DFT results

## the gas-phase ligand exchange Ru(dmpd)2 + Al(CH3)3 → Ru(dmpd)(CH3) + Al(dmpd)(CH3)2, dmpd: 2,4-dimethylpentadienyl
PBE0-D3(BJ)//ωB97X-D3(BJ) results
remark: not checked against measurements
ΔH_TS (298 K, singlet, step 1 of 2, vs. separated reactants): 55.8 kJ/mol

## CH3NCH* on Si-terminated Mo5Si3(110)
r2SCAN+rVV10//rev-vdW-DF2 results
remark: the same calculation in rev-vdW-DF2 missed its lab check
E_form (ref. CH4(g), NH3(g), H2(g)): 1.78 eV

## gas-phase dissociative ionization e⁻ + RhCp(CO)(CNMe) → RhCp(CO) + CNMe⁺ + 2 e⁻, CNMe: methyl isocyanide
PBE0-D3(BJ)//ωB97X-D3(BJ) results
remark: not checked against measurements; a ground state's spin is unsure
minimum energy thermochemically required for the reaction at 0 K: 13.65 eV

## atomic S adsorbed on bare CoSi2(111), ending in a Si-Co-Si trilayer, coverage 0.91 per nm²
rev-vdW-DF2 results
remark: a bond of the surface opens
shortest S-Si bond length between adsorbate and surface: 2.35 Å

## amorphous SiO2 surface with an OH density of 4.1 nm⁻², reaction O-H* + HfCp(NMe2)3 → O-Hf(C5H5)(NMe2)2* + HNMe2 (HfCp(NMe2)3 = (cyclopentadienyl)tris(dimethylamido)hafnium) at a full inhibitor layer of methanesulfonic acid (bound by MeSO3H + OH* → CH3SO3* + H2O; 3.4 per nm²), less one molecule per cell,, 1.45 nm² cell, gas at 10 Pa
transition-state theory on r2SCAN+rVV10 results
remark: not checked against measurements; a spectator ligand has slipped on or left its metal; an unconfirmed saddle; one patch of a glass that a learned potential made; the slab has a lower form; with estimated vibrations
base-10 logarithm of the per-site net rate in s⁻¹ at 150 °C, assuming no competing reactions: -4.2
base-10 logarithm of the per-site net rate in s⁻¹ at 250 °C, assuming no competing reactions: -4.5
base-10 logarithm of the per-site net rate in s⁻¹ at 350 °C, assuming no competing reactions: -4.8

## bare Si(100), with buckled dimers (p(2×2)), C atom (bonded to 3 H and C) of intact adsorbed BuSH, coverage 0.85 per nm²
PBEsol ΔSCF on r2SCAN+rVV10 geometries results
remark: its lab check passed, but had no case like this
C 1s XPS peak position on a binding-energy scale zeroed at the adsorbate-free surface's vacuum level and calibrated with one measured line: 289.69 eV

## single H2 molecule in an interstitial position in amorphous InGaZnO4 cooled from the melt at 3 K/ps, mean over sites beside voids, Fermi level at the conduction band minimum, against H2 gas
HISS results
remark: a learned potential made the glass; not checked against measurements
formation energy of molecular H2 (q = 0): 0.20 eV

## Cu (fcc) sigma-7 (321)[-111] symmetric tilt grain boundary with Ti solute, one solute atom per 0.96 nm²
DFT (r2SCAN) results
remark: not checked against measurements
free-surface segregation energy, ΔE_seg^FS, relative to substitutional solute in bulk Cu, with the solute where cleavage leaves it (negative = segregation favored): 0.14 eV

## non-crystalline Hf2Si2O5N2, reaction Si-O + HF → Si-F + H-O of one molecule with one Si-O bond, at one 1.6 Å bond picked for a low transition state, with the attacked Si bonded to 3 O and 1 N, and the leaving O to 1 Si and 1 Hf at an angle of 137° to the bond
rev-vdW-DF2 on r2SCAN+rVV10 geometries results
remark: barely checked against measurements; a learned potential made the glass; other bonds change too; probably about 0.2 eV too low, to judge by coupled cluster on molecules; the search is unsure in glasses with a metal; the highest of 2 saddles; the attacked bond doesn't fully break
E(TS) − E(free molecule) − E(empty glass): -0.30 eV

## SiH2 on the (111) surface of molybdenum
RPBE//rev-vdW-DF2 results
remark: the same calculation in rev-vdW-DF2 missed its lab check
E_f (vs. SiH4(g), H2(g)): -1.82 eV

## gaseous NbCl4(SMe), name: tetrachloro(methanethiolato)niobium
B2GP-PLYP-D3(BJ)//ωB97X-D3(BJ) results
remark: not checked against measurements
ionisation energy (vertical): 9.68 eV
adiabatic ionisation potential (AIP): 8.79 eV
vertical EA: 2.50 eV
adiabatic electron affinity: 2.90 eV
vertical detachment energy of the anion: 3.06 eV

## the reaction HBr* → Br* + H* on Si-terminated C54-TiSi2(111) precovered with 18.4 Si per nm², 1.36 nm² cell
harmonic transition-state theory on optB88-vdW//rev-vdW-DF2 results
remark: the same calculation in rev-vdW-DF2 missed its lab check on clean surfaces' barriers; the surface itself rearranges; the layer rearranges into a lower form than its reference; an adsorbed state may be short-lived; the layer is metastable; a lower path, on which other bonds change too, may exist
decadic logarithm of the forward rate coefficient in s⁻¹ at 200 °C: 6.8
decadic logarithm of the forward rate coefficient in s⁻¹ at 300 °C: 7.7
decadic logarithm of the forward rate coefficient in s⁻¹ at 400 °C: 8.3
log₁₀(k_−1/s⁻¹), reverse step, per site with θ = 1 for each reacting adsorbate, T = 300 °C: -12.4

## unsupported 6-cation-layer Hf0.5Zr0.5O2 (001) slab cleaved from the monoclinic P21/c phase, Hf and Zr in alternate planes, with 2 NH3 taken up on each face per 27 Å² cell
one-shot HSE06 on r2SCAN+rVV10 orbitals and geometries results
remark: not checked against measurements; the lowest empty level may be a vacuum state; sensitive to the arrangement of H; the k-mesh can miss a band edge
electron affinity χ on the side with the higher vacuum level: 0.82 eV
electron affinity of the surface with the lower vacuum level: 0.64 eV
calculated band-gap energy (counting any surface states): 4.28 eV

## Σ9 (114)/[1-10] symmetrical tilt grain boundary of fcc rhodium
DFT (r2SCAN) results
remark: this method missed its lab check
interfacial energy of the grain boundary: 1.258 J/m²
V_xs/A: 0.16 Å

## w-Al0.83Sc0.17N:In with In at 4.17% of cation sites, stress-free, one quasi-random Al38Sc8In2N48 cell
DFT (r2SCAN) results
remark: not checked against measurements
a-axis lattice constant: 3.197 Å
lattice parameter c: 5.054 Å

## β-Ga2O3 (C2/m), Zn(Ga), tetrahedral Ga site, charge -1, no free-carrier scattering, 1e20 defects/cm³
PBEsol (partly with r2SCAN force constants) + T-matrix and Boltzmann transport results
remark: the same calculation in r2SCAN missed its lab check on dopants that give free carriers; the defect's scattering is probably a little low; the longest shear waves are probably too slow
mean defect scattering rate of 1 THz phonons: 0.11 ns⁻¹